{"formula": "4H-SiC", "case": "Ir substitutional on Si, 4H polytype, charge -2, spin 3/2, on the hexagonal site of Si, about C3v symmetry, nucleus: Si with 4 C at 1.83 to 1.90 Å, 3.09 Å from the atom with the most spin, mean of 3 alike", "xc": "PBEsol on HSE06 geometries", "Voronoi spin population of the atom [electrons]": 0.028}
{"formula": "HfO2", "sg": "Pca21", "case": "La on Hf's site next to interstitial H, charge +1, spin 1/2, about C1 symmetry, nucleus: Hf with 7 O at 2.02 to 2.29 Å, 2.09 Å from the atom with the most spin", "xc": "PBEsol on HSE06 geometries", "remark": "a lower, rearranged state exists; the electron may be partly the host's own", "Voronoi spin population of the atom [electrons]": -0.007}
{"formula": "HfZrO4", "sg": "Pc", "case": "Ga on Hf's site next to a vacancy of O, polar orthorhombic phase, Hf and Zr in alternate (001) planes, charge -2, spin 1/2, on the O site with 2 Hf and 1 Zr at a mean 2.11 Å, about C1 symmetry, nucleus: Zr with 7 O at 2.05 to 2.30 Å, with the most spin", "xc": "DD-PBE0 on HSE06 geometries", "Voronoi spin population of the atom [electrons]": 0.263}
{"formula": "diamond cubic Si", "sg": "Fd3̄m, No. 227", "case": "Se at a substitutional site paired with In at a substitutional site, charge 0, spin 1/2, about C3v symmetry, nucleus: Si with 4 Si at 2.36 Å, 4.49 Å from the atom with the most spin, mean of 3 alike", "xc": "PBEsol on HSE06 geometries", "remark": "probably depends on the cell's size", "Voronoi spin population of the atom [electrons]": 0.002}